[r2SCAN+rVV10] Ge(100)-(2×1) with one H on each dimer atom and adsorbed AlCl3, 0.78 intact molecules per nm²: shortest bond from adsorbate Al to surface H = 1.78 Å, largest change in Al-Cl bond length on adsorption = 0.044 Å